Formula  Symmetry  System  Theory  Remark  Result  experimental value
BaPt4In6  P-6m2  Al substituting for In (12-fold site), 1 in 18  GGA-PBEsol  -  substitution energy E_sub -0.3 eV  -
TmTl  -  (110) film, about 11 Å thick, with Hg for the outermost Tl  GGA-PBEsol  -  calculated electronic band gap 0.0 eV  -
fergusonite gadolinium niobate  -  (110) face, 4.8 Å film  HSEsol  -  ionization potential 7.1 eV  -
PdSe  P42/mmc  -  v2-sregTM  -  density of electronic states g(E) within roughly 0.2 eV on either side of the Fermi level 0.322 states/eV per atom; mean Fermi speed 2.213 10⁵ m/s  -
RbAg2FeV2O8  P-3  neutral Fe interstitial, 42-atom cell  HSE  not the ground state  calculated electronic gap between occupied and empty levels 0.465 eV; cell spin magnetic moment 17 μ_B; max. atomic spin moment ms 4.176 μ_B  -
tetragonal ScCu2Si2  P4/nmm  -  PET-OMat-S (machine-learned potential)  -  atomic volume 15 Å³ per atom  -
hexagonal CsMo3S3  P63/m  (0001) face, 6.6 Å film  r2SCAN+rVV10  -  specific surface energy 1.1 J/m^2  -
rhombohedral HgGaSbTe  R3m  (11-20) face, 6.6 Å film  N12-SX  -  electron affinity 4.2 eV  -
IrCuZnGa  I-4m2  (100) surface, 3.8 Å film  vdW-DF-C09  -  calculated electronic band gap 0.0 eV  -
Mo3Pd2N  P4132  -  HSE  -  calculated electronic band gap 0.0 eV  -
tetragonal Ti3Ni5  P4/mmm  -  HSE  -  density of electronic states g(E) within roughly 0.2 eV on either side of the Fermi level 0.380 states/eV per atom  -
triclinic Cd4HgS2Se3  P1  neutral mercury self-interstitial, 30-atom cell  r2SCAN+D4+SOC  -  calculated maximum bandgap in the neighbourhood of the Fermi energy 0.549 eV; calculated electronic gap between occupied and empty levels 0.549 eV  -
orthorhombic NaH3O2  Pbca  neutral vacancy on the hydrogen sublattice (site 3 of 3), 48-atom cell, from the pure elements  r2SCAN+D3(BJ)  -  formation energy E_f 3.0 eV  -
tetragonal Zn3Ga2Ge3N8  P-4  antimony-on-germanium substitution (site 1 of 2), 16.7% Sb  r²SCAN  -  lattice constant a 4.565 Å; unit-cell edge length c 9.002 Å; ⟨dNN⟩ (dopant site, 4-fold coordination) 2.040 Å; volumetric strain based on volume per atom 3.134 %  -
Ti5VC3N3  Pm  Cl substituting for N (next to 5 Ti and 1 V), 1 in 6  GGA-PBEsol  -  density of electronic states g(E) within roughly 0.4 eV on either side of the Fermi level 0.361 states/eV per atom  -
cubic cuprous oxide  Pn-3m  molybdenum-on-copper substitution, 1 in 32  r2SCAN+rVV10  -  substitution energy E_sub 1.8 eV  -
orthorhombic TiAlO3  Pnma  -  SCAN+rVV10  -  max. atomic spin moment ms 0.922 μ_B  -
tetragonal MgPt2Al  I4/mmm  (100) face, 8.2 Å film  vdW-DF3-opt2  -  calculated electronic band gap 0.0 eV  -
tetragonal CaRuAsF  P4/nmm  (100) face, 8.1 Å film  vdW-DF  -  calculated electronic band gap 0.0 eV  -
rhombohedral MgCoO3  R-3  -  r2SCANh  -  calculated maximum bandgap in the neighbourhood of the Fermi energy 1.507 eV; max. atomic spin moment ms 0.684 μ_B  -
rhombohedral Mo3Se4  R-3  -  HISS  -  calculated maximum bandgap in the neighbourhood of the Fermi energy 1.491 eV; calculated electronic gap between occupied and empty levels 0.099 eV  band gap = 0 eV (Chevrel phase, a metal, no gap)
cubic VRu2Zn  Fm-3m  (110) face, 6.3 Å film  r²SCAN  -  density of electronic states g(E) within roughly 0.2 eV on either side of the Fermi level 0.671 states/eV per atom  -
tetragonal Ba2Pt3ZnSi4  P-4m2  neutral boron at an interstitial site, 30-atom cell  r²SCAN  -  maximum change in position of a host atom 0.554 Å  -
tetragonal Pd6CuAs  I4/mmm  (100) face, 10.1 Å film  HSE  -  E_vac − EF 5.0 eV  -